Calculated properties

formula	space group	case	method	remark	result
Ga2Al2AsSb3	Cm	-	r2SCAN	-	lattice parameter a 7.408 Å; lattice parameter b 4.278 Å; c-axis lattice parameter 28.02 Å
ErPdAsP	P4/nmm	-	WC	-	mean density of states in a window of roughly ±0.4 eV centred on EF 2.696 states/eV per atom; spin polarisation in the vicinity of the Fermi level -76.46 %; largest atomic spin magnetic moment 2.493 μB
TaRhCo4	F-43m	-	PBEsol	-	mean density of states in a window of roughly ±0.4 eV centred on EF 1.364 states/eV per atom; spin polarisation in the vicinity of the Fermi level -51.46 %; largest atomic spin magnetic moment 1.298 μB
Co2Pt3Cu	P4/mmm	-	HSE06	-	magnetic moment 0.9 μB per atom
Nb5Ir4Rh	P4/mmm	-	HSE06	doubtful: it includes the strain energy of another functional's geometry	formation energy from the elements -0.6 eV per atom
AgBi2Se3Cl	P21/m	I substituting for Cl, 1 in 4	HSE06	-	theoretical largest Eg near the Fermi energy 1.171 eV; theoretical energy gap between occupied and unoccupied states 1.171 eV
wurtzite MgTe	-	rhodium-on-magnesium substitution, 1 in every 18 substituted	PBEsol+SOC	-	total spin magnetic moment of the cell 2.972 μB; largest atomic spin magnetic moment 1.505 μB; magnitude of the largest atomic orbital magnetic moment 0.242 μB
ZrNb2V3Ir2	C2	-	AM05	doubtful: it includes the strain energy of another functional's geometry	formation energy from the elements -0.4 eV per atom